Relaxed structures from a DFT study of Ga on Si's site at the perfect 60° dislocation in Si (Fd-3m)

They can include metastable forms and reference structures, such as a clean host or a free molecule. Learned potentials proposed many of the starting structures, and made any amorphous part.

The defect in the dipole's cell (GaSi575, charge -1), relaxed in r2SCAN:
576
Lattice="18.2425 -18.9558 -1.0481 21.6862 18.9558 0.6063 0 0 15.3992" pbc="T T T"
Si 23.821 -0.399 -0.169
Si 25.965 0.428 -0.193
Si 17.626 -2.762 -0.06
Si 19.822 -16.2 0.007
Si 22.108 -15.402 0.021
Si 15.477 -3.598 0.007
Si 22.106 -3.56 -0.031
Si 24.312 -2.739 -0.013
Si 15.478 -15.433 0.064
Si 15.636 -13.082 0.133
Si 22.273 -13.034 0.07
Si 17.841 -12.251 0.088
Si 24.547 -12.27 0.112
Si 17.889 -9.892 0.106
Si 24.593 -9.876 0.109
Si 20.099 -9.087 0.082
Si 13.498 -6.836 0.144
Si 20.047 -6.724 0.051
Si 26.84 -6.648 0.123
Si 15.639 -5.952 0.087
Si 22.257 -5.927 0.05
Si 29.085 -3.291 0.138
Si 11.298 -3.18 0.142
Si 13.537 -9.154 0.173
Si 26.849 -9.072 0.168
Si 29.091 -5.746 0.187
Si 11.338 -9.888 0.34
Si 10.893 -0.932 0.33
Si 31.535 -2.62 0.351
Si 9.127 -6.144 0.48
Si 38.796 -0.424 0.51
Si 32.248 -0.316 0.461
Si 34.515 0.396 0.525
Si 6.912 -6.788 0.602
Si 9.143 -3.858 0.586
Si 34.945 2.735 0.722
Si 4.99 -2.747 0.754
Si 30.793 3.82 0.885
Si 33.02 6.762 0.876
Si 5.436 -0.411 0.967
Si 7.711 0.31 1.037
Si 1.146 0.412 0.971
Si 30.807 6.108 0.996
Si 8.401 2.62 1.132
Si 28.597 9.862 1.137
Si 29.071 0.864 1.181
Si 28.646 3.112 1.317
Si 10.842 3.291 1.341
Si 10.841 5.745 1.296
Si 26.443 6.811 1.327
Si 13.086 9.064 1.315
Si 26.398 9.129 1.304
Si 24.301 13.067 1.347
Si 17.677 5.912 1.432
Si 24.3 5.929 1.392
Si 13.094 6.637 1.36
Si 19.89 6.708 1.43
Si 19.837 9.072 1.4
Si 15.343 9.865 1.374
Si 22.048 9.876 1.374
Si 22.095 12.236 1.394
Si 15.387 12.26 1.371
Si 17.663 13.023 1.412
Si 24.457 15.419 1.416
Si 15.623 2.725 1.495
Si 22.316 2.747 1.539
Si 17.831 3.546 1.514
Si 24.47 3.575 1.464
Si 17.829 15.392 1.46
Si 20.116 16.189 1.474
Si 13.975 -0.458 1.675
Si 20.532 -0.413 1.732
Si 16.113 0.388 1.664
Si 22.706 0.403 1.74
Si 27.186 -0.287 1.776
Si 18.757 -15.4 1.945
Si 18.755 -3.569 1.882
Si 25.542 -3.497 1.945
Si 14.375 -2.809 1.927
Si 20.938 -2.761 1.871
Si 16.521 -16.237 1.967
Si 18.929 -13.039 2.001
Si 21.167 -12.238 1.996
Si 21.219 -9.871 2.006
Si 16.793 -9.099 2.036
Si 23.456 -9.081 2.023
Si 16.736 -6.746 2.012
Si 23.418 -6.701 1.987
Si 18.92 -5.93 1.968
Si 25.651 -5.882 2.024
Si 12.364 -3.909 2.046
Si 27.778 -2.602 2.006
Si 14.574 -12.264 2.066
Si 14.61 -9.928 2.094
Si 27.974 -9.92 2.112
Si 30.226 -6.614 2.135
Si 12.434 -6.192 2.122
Si 32.517 -5.876 2.245
Si 10.234 -9.167 2.303
Si 32.636 -3.489 2.28
Si 34.986 -2.758 2.347
Si 31.172 0.7 2.291
Si 10.228 -6.866 2.365
Si 35.514 -0.429 2.441
Si 5.864 -5.965 2.55
Si 8.124 -2.952 2.546
Si 37.779 0.38 2.458
Si 5.938 -3.638 2.647
Si 33.954 3.611 2.668
Si 10.846 -0.9 2.775
Si 31.752 2.929 2.758
Si 34.055 5.941 2.772
Si 2.19 -0.397 2.896
Si 4.479 0.405 2.936
Si 8.569 -0.671 2.957
Si 4.954 2.742 2.993
Si 29.715 6.82 2.969
Si 29.696 9.123 3.033
Si 7.3 3.465 3.059
Si 7.42 5.856 3.093
Si 27.548 6.041 3.236
Si 9.709 6.6 3.198
Si 11.962 9.907 3.221
Si 25.31 9.933 3.221
Si 12.15 2.625 3.322
Si 27.653 3.716 3.341
Si 14.286 5.878 3.305
Si 16.521 6.693 3.344
Si 23.194 6.724 3.314
Si 16.481 9.073 3.308
Si 23.138 9.079 3.292
Si 18.721 9.86 3.324
Si 18.771 12.229 3.334
Si 25.343 12.26 3.257
Si 21.013 13.029 3.329
Si 25.562 2.794 3.414
Si 14.396 3.495 3.384
Si 21.178 3.557 3.443
Si 21.008 5.916 3.361
Si 21.188 15.39 3.387
Si 23.432 16.221 3.369
Si 12.688 0.305 3.502
Si 18.994 2.748 3.461
Si 17.218 -0.424 3.633
Si 19.38 0.4 3.626
Si 23.914 -0.389 3.691
Si 26.079 0.481 3.69
Si 22.108 -3.554 3.817
Si 17.633 -2.767 3.797
Si 24.322 -2.737 3.84
Si 19.823 -16.197 3.859
Si 15.467 -15.433 3.901
Si 22.105 -15.394 3.87
Si 22.273 -13.029 3.92
Si 17.839 -12.252 3.935
Si 20.1 -9.085 3.93
Si 20.049 -6.72 3.898
Si 15.638 -5.958 3.942
Si 22.261 -5.922 3.898
Si 15.487 -3.603 3.852
Si 11.221 -3 3.856
Si 15.629 -13.078 3.971
Si 24.546 -12.265 3.959
Si 17.888 -9.892 3.954
Si 24.593 -9.873 3.957
Si 26.849 -9.072 4.017
Si 13.511 -6.875 4.049
Si 26.839 -6.647 3.972
Si 29.09 -5.757 4.033
Si 29.078 -3.307 3.982
Si 13.541 -9.185 4.053
Si 11.335 -9.908 4.195
Si 31.508 -2.636 4.192
Si 32.075 -0.301 4.219
Si 9.135 -6.099 4.317
Si 34.414 0.407 4.33
Si 6.922 -6.759 4.443
Si 9.136 -3.8 4.41
Si 38.812 -0.431 4.368
Si 5.016 -2.748 4.62
Si 34.925 2.735 4.559
Si 33.012 6.739 4.734
Si 1.139 0.417 4.818
Si 30.803 3.78 4.764
Si 5.538 -0.423 4.857
Si 30.798 6.079 4.859
Si 7.882 0.289 4.974
Si 8.434 2.625 4.993
Si 28.599 9.888 4.981
Si 26.426 6.856 5.124
Si 26.393 9.167 5.124
Si 10.858 3.299 5.2
Si 10.848 5.749 5.151
Si 24.297 5.942 5.237
Si 13.098 6.638 5.211
Si 13.088 9.064 5.166
Si 15.345 9.862 5.226
Si 22.049 9.876 5.224
Si 22.097 12.237 5.245
Si 15.391 12.255 5.224
Si 24.307 13.066 5.206
Si 15.611 2.725 5.342
Si 28.714 2.98 5.305
Si 24.451 3.587 5.324
Si 17.673 5.909 5.283
Si 19.887 6.706 5.282
Si 19.836 9.071 5.25
Si 17.665 13.016 5.263
Si 17.834 15.383 5.312
Si 24.473 15.419 5.279
Si 20.118 16.184 5.323
Si 22.302 2.754 5.383
Si 17.826 3.541 5.364
Si 13.84 -0.503 5.497
Si 16.005 0.376 5.498
Si 20.544 -0.413 5.562
Si 22.706 0.41 5.555
Si 18.76 -3.572 5.735
Si 20.942 -2.761 5.721
Si 27.244 -0.315 5.681
Si 16.508 -16.233 5.811
Si 18.751 -15.403 5.794
Si 21.165 -12.241 5.848
Si 23.416 -6.703 5.838
Si 18.928 -5.93 5.819
Si 12.291 -3.74 5.809
Si 25.54 -3.504 5.798
Si 14.377 -2.812 5.764
Si 18.925 -13.042 5.851
Si 14.591 -12.278 5.922
Si 21.216 -9.872 5.857
Si 16.799 -9.097 5.887
Si 23.455 -9.084 5.874
Si 16.745 -6.742 5.863
Si 12.385 -6.065 5.938
Si 25.65 -5.887 5.877
Si 27.787 -2.634 5.862
Si 14.627 -9.952 5.954
Si 27.975 -9.914 5.962
Si 30.228 -6.61 5.986
Si 10.238 -9.147 6.144
Si 32.518 -5.868 6.092
Si 32.638 -3.477 6.126
Si 10.219 -6.844 6.204
Si 34.987 -2.755 6.19
Si 31.372 0.654 6.231
Si 35.468 -0.418 6.251
Si 37.756 0.384 6.288
Si 5.881 -5.959 6.405
Si 8.186 -2.951 6.419
Si 29.091 0.886 6.408
Si 5.982 -3.629 6.511
Si 33.998 3.621 6.532
Si 31.81 2.939 6.633
Si 34.071 5.947 6.629
Si 2.176 -0.395 6.727
Si 4.443 0.416 6.745
Si 4.954 2.748 6.835
Si 29.707 6.846 6.812
Si 8.77 -0.727 6.915
Si 7.301 3.48 6.9
Si 7.42 5.867 6.938
Si 29.699 9.146 6.874
Si 9.709 6.607 7.046
Si 27.577 3.889 7.117
Si 27.5 6.173 7.051
Si 23.141 9.084 7.143
Si 11.963 9.91 7.071
Si 25.323 9.917 7.079
Si 25.36 12.252 7.111
Si 12.152 2.593 7.181
Si 14.393 3.485 7.238
Si 14.283 5.87 7.158
Si 21.014 5.916 7.211
Si 16.518 6.687 7.195
Si 23.199 6.73 7.166
Si 16.48 9.067 7.159
Si 18.718 9.856 7.175
Si 18.77 12.224 7.185
Si 21.009 13.025 7.179
Si 21.183 15.385 7.236
Si 23.42 16.223 7.213
Si 18.994 2.748 7.31
Si 25.56 2.796 7.252
Si 21.178 3.555 7.297
Si 17.214 -0.419 7.446
Si 12.752 0.279 7.427
Si 23.82 -0.398 7.52
Si 19.388 0.4 7.454
Si 25.961 0.446 7.51
Si 17.624 -2.762 7.639
Si 19.825 -16.201 7.707
Si 22.11 -15.402 7.721
Si 22.259 -5.924 7.75
Si 15.476 -3.598 7.707
Si 22.106 -3.558 7.667
Si 24.314 -2.736 7.688
Si 15.481 -15.433 7.764
Si 15.635 -13.082 7.832
Si 22.274 -13.033 7.77
Si 17.841 -12.251 7.787
Si 24.548 -12.269 7.811
Si 17.889 -9.891 7.805
Si 24.594 -9.874 7.809
Si 20.1 -9.085 7.781
Si 13.498 -6.834 7.844
Si 20.048 -6.722 7.75
Si 26.842 -6.645 7.824
Si 15.639 -5.951 7.786
Si 29.094 -3.298 7.844
Si 11.298 -3.179 7.842
Si 13.538 -9.152 7.873
Si 26.85 -9.071 7.868
Si 29.096 -5.753 7.888
Si 11.339 -9.883 8.04
Si 10.892 -0.931 8.031
Si 31.539 -2.628 8.053
Si 9.127 -6.143 8.18
Si 38.806 -0.426 8.208
Si 32.226 -0.316 8.156
Si 34.506 0.398 8.217
Si 6.912 -6.784 8.301
Si 9.143 -3.857 8.285
Si 34.948 2.734 8.426
Si 4.991 -2.748 8.454
Si 30.794 3.841 8.595
Si 33.022 6.768 8.577
Si 5.437 -0.412 8.667
Si 7.711 0.309 8.737
Si 1.153 0.411 8.67
Si 30.807 6.127 8.698
Si 8.401 2.619 8.832
Si 28.596 9.866 8.838
Si 29.046 0.921 8.86
Si 28.634 3.172 9.028
Si 10.843 3.29 9.041
Si 10.842 5.744 8.996
Si 26.433 6.83 9.023
Si 13.087 9.062 9.015
Si 26.393 9.144 8.998
Si 24.302 13.066 9.048
Si 17.677 5.912 9.132
Si 24.295 5.936 9.091
Si 13.095 6.636 9.06
Si 19.889 6.709 9.131
Si 19.837 9.072 9.1
Si 15.344 9.863 9.074
Si 22.049 9.876 9.075
Si 22.095 12.236 9.094
Si 15.389 12.257 9.073
Si 17.664 13.02 9.112
Si 24.458 15.418 9.117
Si 15.623 2.726 9.195
Si 22.307 2.749 9.237
Si 17.831 3.547 9.215
Si 24.458 3.582 9.174
Si 17.831 15.389 9.162
Si 20.119 16.187 9.173
Si 13.974 -0.457 9.375
Si 20.53 -0.413 9.424
Si 16.112 0.388 9.364
Si 22.703 0.406 9.431
Si 27.18 -0.285 9.461
Si 18.758 -15.399 9.643
Si 18.755 -3.568 9.58
Si 25.544 -3.493 9.647
Si 14.375 -2.808 9.626
Si 20.938 -2.76 9.57
Si 16.523 -16.237 9.667
Si 18.929 -13.039 9.7
Si 21.168 -12.238 9.696
Si 21.219 -9.87 9.706
Si 16.794 -9.098 9.735
Si 23.457 -9.079 9.723
Si 16.736 -6.745 9.711
Si 23.42 -6.699 9.686
Si 18.92 -5.929 9.667
Si 25.654 -5.879 9.725
Si 12.364 -3.908 9.746
Si 27.785 -2.6 9.705
Si 14.574 -12.263 9.765
Si 14.61 -9.926 9.794
Si 27.974 -9.92 9.812
Si 30.227 -6.616 9.839
Si 12.435 -6.19 9.822
Si 32.518 -5.876 9.945
Si 10.236 -9.163 10.004
Si 32.637 -3.489 9.987
Si 34.988 -2.759 10.046
Si 31.17 0.714 9.982
Si 10.229 -6.863 10.065
Si 35.516 -0.429 10.131
Si 37.782 0.38 10.149
Si 8.124 -2.953 10.246
Si 5.864 -5.966 10.251
Si 5.938 -3.639 10.347
Si 33.954 3.613 10.368
Si 10.846 -0.899 10.476
Si 31.749 2.943 10.466
Si 34.055 5.944 10.473
Si 2.192 -0.399 10.597
Si 4.48 0.404 10.636
Si 8.568 -0.671 10.658
Si 4.954 2.742 10.693
Si 29.716 6.828 10.675
Si 29.697 9.13 10.734
Si 7.3 3.465 10.759
Si 7.42 5.856 10.793
Si 27.541 6.066 10.924
Si 9.709 6.6 10.897
Si 11.962 9.906 10.921
Si 25.31 9.932 10.926
Si 12.15 2.625 11.022
Si 14.286 5.878 11.006
Si 16.521 6.692 11.045
Si 23.194 6.726 11.018
Si 16.482 9.072 11.009
Si 23.137 9.08 10.993
Si 18.721 9.859 11.025
Si 18.772 12.228 11.035
Si 25.344 12.258 10.959
Si 21.013 13.028 11.03
Si 25.563 2.799 11.112
Si 14.397 3.495 11.084
Si 21.178 3.557 11.147
Si 27.641 3.753 11.053
Si 21.009 5.916 11.062
Si 21.189 15.389 11.088
Si 23.433 16.22 11.07
Si 12.688 0.305 11.203
Si 18.994 2.749 11.161
Si 17.222 -0.423 11.331
Si 19.385 0.401 11.325
Si 23.911 -0.387 11.374
Si 26.072 0.483 11.384
Si 22.109 -3.554 11.516
Si 17.635 -2.766 11.496
Si 24.322 -2.737 11.542
Si 19.822 -16.197 11.558
Si 15.466 -15.432 11.599
Si 22.104 -15.395 11.57
Si 22.272 -13.029 11.619
Si 17.839 -12.252 11.634
Si 20.099 -9.086 11.629
Si 20.049 -6.72 11.596
Si 15.64 -5.956 11.641
Si 22.261 -5.922 11.598
Si 15.489 -3.601 11.552
Si 11.221 -3 11.556
Si 15.63 -13.077 11.67
Si 24.545 -12.266 11.658
Si 17.888 -9.891 11.653
Si 24.592 -9.874 11.656
Si 26.848 -9.073 11.716
Si 13.513 -6.871 11.748
Si 26.837 -6.649 11.674
Si 29.087 -5.754 11.733
Si 29.075 -3.305 11.689
Si 13.544 -9.181 11.752
Si 11.34 -9.903 11.895
Si 31.505 -2.628 11.891
Si 32.085 -0.297 11.919
Si 9.136 -6.099 12.018
Si 34.418 0.409 12.013
Si 6.922 -6.76 12.144
Si 9.136 -3.8 12.11
Si 38.808 -0.43 12.065
Si 5.016 -2.749 12.321
Si 34.925 2.736 12.259
Si 33.016 6.747 12.434
Si 1.135 0.418 12.516
Si 30.787 3.786 12.467
Si 5.537 -0.424 12.558
Si 30.807 6.079 12.558
Si 7.881 0.289 12.675
Si 8.434 2.625 12.693
Si 28.6 9.887 12.684
Si 26.431 6.85 12.835
Si 26.395 9.161 12.829
Si 10.858 3.299 12.9
Si 10.848 5.749 12.85
Si 24.3 5.938 12.938
Si 13.098 6.639 12.911
Si 13.088 9.064 12.867
Si 15.344 9.863 12.926
Si 22.05 9.876 12.926
Si 22.097 12.237 12.946
Si 15.39 12.256 12.925
Si 24.308 13.063 12.909
Si 15.613 2.725 13.043
Si 28.705 2.951 12.952
Si 24.456 3.583 13.029
Si 17.675 5.908 12.984
Si 19.888 6.705 12.983
Si 19.837 9.071 12.951
Si 17.665 13.018 12.962
Si 17.832 15.384 13.012
Si 24.473 15.417 12.98
Si 20.116 16.185 13.022
Si 22.307 2.753 13.084
Si 17.828 3.54 13.065
Si 13.843 -0.503 13.197
Si 16.009 0.376 13.198
Si 20.553 -0.412 13.26
Si 22.717 0.409 13.256
Si 18.762 -3.57 13.434
Si 20.944 -2.76 13.421
Si 27.195 -0.346 13.36
Si 16.504 -16.234 13.51
Si 18.747 -15.404 13.493
Si 21.161 -12.245 13.547
Si 23.407 -6.716 13.537
Si 18.93 -5.929 13.519
Si 12.292 -3.741 13.509
Si 25.53 -3.527 13.499
Si 14.378 -2.812 13.464
Si 18.922 -13.045 13.551
Si 14.595 -12.273 13.621
Si 21.212 -9.878 13.556
Si 16.801 -9.095 13.586
Si 23.448 -9.093 13.573
Si 16.747 -6.74 13.562
Si 12.386 -6.066 13.638
Si 25.637 -5.904 13.578
Si 27.758 -2.647 13.556
Si 14.631 -9.949 13.654
Si 27.974 -9.914 13.661
Si 30.225 -6.606 13.687
Si 10.238 -9.149 13.844
Si 32.515 -5.864 13.79
Si 32.634 -3.471 13.825
Si 10.22 -6.846 13.905
Si 34.982 -2.751 13.888
Si 35.461 -0.414 13.947
Si 31.413 0.648 13.936
Si 37.75 0.384 13.984
Si 5.882 -5.96 14.106
Si 8.186 -2.952 14.119
Ga 29.104 0.799 14.062
Si 5.982 -3.63 14.211
Si 33.995 3.629 14.229
Si 31.816 2.928 14.321
Si 34.077 5.952 14.327
Si 2.171 -0.394 14.427
Si 4.44 0.417 14.445
Si 4.952 2.748 14.535
Si 29.708 6.838 14.511
Si 8.77 -0.728 14.615
Si 7.299 3.48 14.6
Si 7.419 5.867 14.638
Si 29.7 9.138 14.575
Si 9.708 6.607 14.746
Si 27.606 3.855 14.795
Si 27.508 6.142 14.757
Si 23.143 9.081 14.844
Si 11.962 9.913 14.771
Si 25.327 9.909 14.784
Si 25.361 12.246 14.814
Si 12.153 2.593 14.881
Si 25.579 2.782 14.947
Si 14.393 3.484 14.937
Si 14.283 5.87 14.858
Si 21.017 5.913 14.912
Si 16.517 6.688 14.895
Si 23.203 6.727 14.867
Si 16.479 9.068 14.859
Si 18.718 9.857 14.875
Si 18.769 12.225 14.885
Si 21.008 13.026 14.879
Si 21.181 15.386 14.936
Si 23.418 16.224 14.912
Si 18.998 2.747 15.011
Si 21.183 3.553 14.999
Si 17.22 -0.419 15.146
Si 12.752 0.279 15.126
Si 19.395 0.399 15.155
